formula & space group & functional & excess enthalpy over a mechanical mixture of P21/c HfO₂ and P21/c ZrO₂ [meV/atom] \\
\hline
ordered Hf₀.₅Zr₀.₅O₂ & No. 7 & MACE-MPA-0 (machine-learned potential) & 1.571 \\